Relaxed structures from a DFT study of these cases:
- a Si dangling bond (backed by two Si and one Ge) with added NH2 near the interface of SiO2 on Si0.5Ge0.5(001) strained to Si
- a Si dangling bond (backed by two Si and one Ge) near the interface of SiO2 on Si0.5Ge0.5(001) strained to Si

They can include metastable forms and reference structures, such as a clean host or a free molecule. Learned potentials proposed many of the starting structures, and made any amorphous part.

A periodic cell (Ge44H7NO69Si89), relaxed in r2SCAN:
210
Lattice="10.8886 0 0 0 10.8886 0 0.5626 0.159 30.5215" pbc="T T T"
O 2.876 8.156 0.134
O 8.394 2.658 0.241
Si 4.416 4.148 0.641
Si 1.704 7.075 0.58
Si 3.94 9.322 0.636
Si 1.326 1.258 0.725
Si 7.293 1.541 0.757
Si 9.458 3.774 0.837
Si 7.497 7.426 0.76
Si 9.186 9.129 0.805
Si 2.812 5.395 1.872
Si 8.302 5.507 1.945
Ge 0.176 8.23 1.98
Ge 5.622 8.243 1.984
Si 2.822 10.889 2.008
Ge 5.74 2.802 2.055
Si 8.289 10.842 2.139
Ge 0.1 2.633 2.197
Ge 4.205 6.767 3.322
Ge 4.23 1.399 3.365
Si 1.535 4.092 3.399
Ge 9.7 6.796 3.407
Si 1.512 9.56 3.443
Si 7.042 4.174 3.464
Si 6.883 9.576 3.505
Ge 9.619 1.28 3.588
Si 2.893 2.775 4.793
Ge 0.163 5.409 4.845
Ge 5.57 5.436 4.832
Si 2.887 8.182 4.76
Si 8.312 8.201 4.795
Ge 5.535 0.028 4.89
Si 8.324 2.784 4.872
Ge 0.154 10.812 4.936
Ge 1.557 1.389 6.229
Si 4.203 4.091 6.241
Ge 1.565 6.824 6.216
Ge 6.982 6.832 6.226
Si 4.165 9.519 6.233
Ge 6.967 1.412 6.263
Si 9.672 4.08 6.269
Si 9.618 9.489 6.278
Si 2.872 5.431 7.641
Si 8.307 5.42 7.629
Ge 5.588 8.22 7.641
Si 2.845 10.861 7.637
Si 8.296 10.875 7.649
Ge 0.169 2.751 7.671
Ge 5.588 2.785 7.671
Ge 0.154 8.177 7.651
Ge 4.186 1.365 9.025
Ge 9.655 6.775 9.042
Ge 9.642 1.357 9.071
Si 1.556 4.089 9.06
Si 6.99 4.107 9.069
Ge 4.209 6.816 9.062
Si 1.516 9.537 9.055
Si 6.958 9.557 9.06
Si 8.307 8.179 10.403
Si 2.894 2.753 10.455
Si 8.312 2.764 10.478
Ge 5.607 5.429 10.48
Ge 11.041 5.389 10.46
Si 2.861 8.217 10.457
Ge 5.559 10.899 10.455
Ge 11.03 10.852 10.485
Si 9.602 9.489 11.826
Ge 1.568 1.366 11.862
Ge 6.921 1.411 11.881
Si 4.229 4.079 11.876
Si 9.671 4.074 11.891
Ge 1.548 6.787 11.851
Ge 7.013 6.825 11.876
Si 4.177 9.579 11.864
Ge 10.965 8.123 13.215
Ge 5.593 8.254 13.209
Si 8.223 10.812 13.181
Ge 11.076 2.734 13.273
Si 2.917 5.421 13.261
Si 8.348 5.423 13.293
Si 2.872 10.896 13.329
Ge 5.569 2.801 13.381
Ge 9.609 1.253 14.509
Ge 4.278 6.856 14.631
Si 1.465 9.448 14.56
Si 1.6 4.083 14.661
Si 7.029 4.154 14.75
Si 6.921 9.547 14.683
Ge 4.181 1.4 14.831
Ge 9.649 6.785 14.768
Si 10.943 10.726 15.864
Si 8.382 2.663 15.973
Si 2.81 8.172 15.97
Ge 11.135 5.389 16.1
Ge 5.827 5.716 16.128
Si 8.276 8.244 16.089
Si 3.033 3.001 16.224
Ge 5.623 10.891 16.192
O 1.094 0.899 16.558
Si 10.088 3.61 17.254
Si 7.325 1.17 17.431
Si 4.245 4.605 17.366
Si 1.841 6.583 17.397
Si 3.982 9.601 17.37
Si 9.451 9.759 17.379
Si 0.817 2.003 17.714
O 2.31 2.656 17.715
Ge 6.957 7.187 17.783
O 3.08 5.639 17.915
O 8.422 10.933 17.924
H 3.066 10.551 18.061
O 5.028 3.977 18.649
H 9.659 3.997 18.61
O 6.825 2.014 18.737
O 1.128 7.214 18.718
O 10.01 8.965 18.706
Si 5.346 8.55 18.899
O 11.238 1.184 19.03
Si 6.338 3.409 19.398
O 7.561 4.484 19.437
O 9.615 6.415 19.473
Si 10.656 7.671 19.451
Si 8.032 6.036 19.664
O 5.943 9.847 19.736
O 4.776 7.519 20.053
Si 10.951 1.227 20.617
O 5.872 3.109 20.9
O 11.07 8.133 20.945
O 9.36 1.168 20.976
O 0.697 2.604 21.145
Si 5.661 10.403 21.237
O 0.734 10.775 21.25
O 4.673 0.787 21.31
O 7.771 6.344 21.253
O 3.283 2.969 21.528
Si 4.586 7.661 21.662
Si 4.741 2.344 21.757
O 7.069 10.883 21.842
O 1.606 4.966 21.891
Si 10.967 9.438 21.895
O 3.061 7.265 22.018
Si 8.623 0.253 22.106
Si 1.798 3.347 22.057
O 4.961 9.191 22.068
O 9.387 9.715 22.151
O 5.542 6.66 22.488
Si 7.046 6.112 22.691
Si 2.343 6.062 22.827
O 7.036 4.549 23.141
O 5.242 2.531 23.289
O 0.825 9.159 23.291
O 8.761 0.987 23.531
O 1.512 2.822 23.556
O 3.479 5.215 23.613
O 1.346 6.675 23.935
O 7.726 6.966 23.89
Si 6.246 3.506 24.111
H 1.987 3.2 24.303
Si 0.689 8.055 24.459
O 10.036 7.768 24.764
Si 8.122 1.205 24.989
O 7.245 2.566 24.966
Si 3.945 5.104 25.148
O 5.386 4.388 25.164
Si 8.609 7.221 25.221
O 7.213 10.794 25.39
O 2.804 4.16 25.818
O 4.028 6.576 25.796
O 1.39 8.594 25.793
O 9.356 1.399 26.014
O 8.777 5.819 26.029
O 7.974 8.363 26.199
O 5.453 8.821 26.167
Si 6.888 9.558 26.394
H 2.818 10.606 26.37
O 0.826 2.613 26.624
Si 4.559 7.654 26.88
Si 2.163 9.425 26.943
Si 10.219 2.191 27.119
Si 2.059 3.538 27.109
O 9.47 3.591 27.451
Si 8.999 5.141 27.485
O 3.289 8.406 27.551
O 3.117 2.615 27.902
O 5.232 4.198 27.942
O 6.904 10.189 27.897
O 1.588 4.776 28.026
O 5.436 6.828 27.966
O 1.108 9.909 28.075
O 5.399 1.478 28.261
O 7.596 5.167 28.26
O 10.153 6.024 28.254
O 10.39 1.159 28.363
Si 4.579 2.845 28.549
Si 6.054 5.463 28.6
Si 6.173 0.252 28.992
H 8.369 7.772 28.959
Si 0.593 5.519 29.056
Si 11.058 10.752 29.088
H 6.844 8.191 29.378
N 7.615 7.581 29.608
O 9.947 9.752 29.732
O 1.43 6.708 29.773
O 5.134 10.203 29.819
O 7.273 0.913 29.968
O 4.467 3.116 30.143
O 10.969 4.437 30.131
O 5.767 5.395 30.204
H 2.45 2.353 30.278
O 1.012 0.344 30.373

A periodic cell (Ge44H7NO69Si89), relaxed in HSE06:
210
Lattice="10.8886 0 0 0 10.8886 0 0.5626 0.159 30.5215" pbc="T T T"
O 2.872 8.147 0.151
O 8.379 2.657 0.263
Si 4.414 4.148 0.647
Si 1.703 7.065 0.59
Si 3.933 9.314 0.648
Si 1.322 1.236 0.727
Si 7.284 1.534 0.77
Si 7.496 7.412 0.781
Si 9.182 9.125 0.816
Si 9.445 3.769 0.853
Si 2.814 5.394 1.883
Si 8.294 5.499 1.967
Ge 0.17 8.219 1.988
Ge 5.617 8.237 1.992
Si 2.806 10.87 2.021
Ge 5.726 2.791 2.063
Si 8.282 10.835 2.147
Ge 0.1 2.623 2.196
Ge 4.2 6.763 3.333
Ge 4.215 1.387 3.371
Si 1.535 4.084 3.4
Ge 9.694 6.789 3.418
Si 7.03 4.164 3.473
Si 1.504 9.545 3.456
Si 6.88 9.569 3.511
Ge 9.615 1.274 3.592
Si 2.885 2.768 4.796
Ge 0.159 5.397 4.846
Ge 5.561 5.428 4.839
Si 2.881 8.174 4.769
Si 8.305 8.195 4.8
Si 8.318 2.777 4.873
Ge 0.145 10.803 4.942
Ge 5.526 10.908 4.892
Ge 1.55 1.382 6.232
Si 4.192 4.084 6.244
Ge 1.559 6.813 6.22
Ge 6.975 6.824 6.229
Si 4.156 9.511 6.237
Ge 6.961 1.403 6.263
Si 9.664 4.072 6.269
Si 9.607 9.482 6.282
Si 2.865 5.421 7.645
Si 8.301 5.41 7.627
Ge 0.145 8.168 7.649
Ge 5.579 8.213 7.643
Si 2.838 10.853 7.637
Si 8.287 10.866 7.649
Ge 0.159 2.743 7.671
Ge 5.58 2.778 7.669
Ge 4.178 1.359 9.023
Ge 9.646 6.767 9.04
Ge 9.631 1.35 9.07
Si 1.548 4.081 9.059
Si 6.984 4.099 9.066
Ge 4.199 6.809 9.063
Si 1.508 9.528 9.051
Si 6.95 9.55 9.059
Si 2.885 2.746 10.45
Si 8.298 8.172 10.398
Si 8.301 2.757 10.475
Ge 5.6 5.42 10.474
Ge 11.033 5.383 10.457
Si 2.85 8.211 10.454
Ge 11.021 10.843 10.479
Ge 5.552 10.893 10.452
Ge 1.538 6.781 11.85
Si 9.592 9.482 11.819
Ge 1.56 1.357 11.854
Ge 6.912 1.405 11.88
Si 4.219 4.071 11.867
Si 9.659 4.068 11.883
Ge 7.004 6.818 11.87
Si 4.164 9.574 11.856
Ge 10.954 8.119 13.212
Ge 5.579 8.247 13.197
Si 8.216 10.8 13.173
Ge 11.065 2.728 13.259
Si 2.911 5.412 13.252
Si 8.338 5.416 13.283
Si 2.862 10.887 13.322
Ge 5.555 2.795 13.375
Ge 9.603 1.246 14.497
Si 1.591 4.074 14.643
Ge 4.266 6.849 14.623
Si 1.458 9.445 14.556
Si 7.017 4.15 14.737
Si 6.907 9.538 14.669
Ge 4.167 1.391 14.825
Ge 9.634 6.779 14.758
Si 10.931 10.719 15.857
Si 8.369 2.656 15.951
Si 2.801 8.165 15.964
Ge 11.127 5.382 16.074
Ge 5.818 5.712 16.117
Si 8.25 8.231 16.077
Si 3.013 2.994 16.211
Ge 5.612 10.88 16.179
O 1.072 0.876 16.58
Si 10.074 3.606 17.225
Si 4.23 4.596 17.347
Si 7.316 1.165 17.41
Si 1.829 6.571 17.38
Si 3.976 9.591 17.363
Si 9.429 9.747 17.353
Si 0.797 2.003 17.709
O 2.287 2.655 17.695
Ge 6.941 7.177 17.782
O 3.068 5.63 17.894
O 8.412 10.928 17.896
H 3.06 10.543 18.048
O 5.021 3.968 18.623
H 9.637 4.009 18.573
O 6.816 2.015 18.709
O 1.105 7.197 18.695
O 9.993 8.945 18.669
Si 5.332 8.544 18.9
O 11.216 1.223 19.043
Si 6.324 3.402 19.379
O 7.546 4.476 19.428
Si 10.64 7.665 19.429
O 9.6 6.412 19.471
Si 8.021 6.023 19.662
O 5.924 9.842 19.733
O 4.765 7.521 20.057
Si 10.936 1.244 20.628
O 5.847 3.098 20.875
O 11.063 8.148 20.91
O 9.349 1.182 20.994
O 0.683 2.611 21.171
Si 5.649 10.399 21.232
O 0.719 10.784 21.238
O 4.661 0.781 21.304
O 7.764 6.321 21.25
O 3.269 2.96 21.535
Si 4.728 2.336 21.745
Si 4.585 7.663 21.665
O 7.058 10.879 21.827
O 1.605 4.964 21.913
Si 10.953 9.443 21.869
O 3.065 7.258 22.024
Si 8.61 0.246 22.102
Si 1.792 3.346 22.074
O 4.952 9.193 22.067
O 9.374 9.711 22.12
O 5.553 6.676 22.491
Si 7.047 6.108 22.692
Si 2.341 6.066 22.839
O 7.014 4.55 23.148
O 5.241 2.522 23.27
O 0.803 9.16 23.265
O 8.745 0.949 23.539
O 1.515 2.82 23.571
O 3.474 5.227 23.631
O 1.34 6.692 23.933
O 7.747 6.954 23.883
Si 6.232 3.493 24.105
H 1.976 3.209 24.318
Si 0.684 8.073 24.448
O 10.038 7.785 24.779
O 7.237 2.554 24.948
Si 8.112 1.196 24.992
O 5.361 4.348 25.167
Si 3.937 5.094 25.161
Si 8.614 7.225 25.221
O 7.201 10.797 25.419
O 2.782 4.169 25.827
O 4.048 6.557 25.815
O 1.399 8.634 25.762
O 9.352 1.406 26.004
O 8.79 5.828 26.032
O 7.961 8.363 26.189
O 5.445 8.815 26.189
Si 6.878 9.554 26.409
H 2.83 10.617 26.407
O 0.827 2.6 26.642
Si 4.555 7.644 26.897
Si 2.159 9.428 26.943
Si 10.215 2.183 27.116
Si 2.056 3.532 27.12
O 9.471 3.586 27.442
Si 9.005 5.137 27.48
O 3.27 8.389 27.543
O 3.131 2.62 27.897
O 6.887 10.18 27.915
O 5.252 4.199 27.96
O 5.428 6.827 27.991
O 1.581 4.754 28.051
O 1.09 9.894 28.068
O 7.602 5.17 28.25
O 5.399 1.482 28.285
O 10.159 6.012 28.255
O 10.374 1.139 28.35
Si 4.585 2.854 28.557
Si 6.068 5.47 28.617
Si 6.165 0.249 29.009
H 8.399 7.67 28.993
Si 0.589 5.507 29.07
Si 11.047 10.74 29.083
H 6.911 8.21 29.381
N 7.622 7.538 29.626
O 9.945 9.743 29.745
O 1.431 6.688 29.79
O 5.126 10.208 29.841
O 7.266 0.903 29.984
O 4.447 3.132 30.146
O 10.946 4.444 30.148
O 5.784 5.383 30.219
H 2.485 2.318 30.293
O 1.006 0.342 30.358
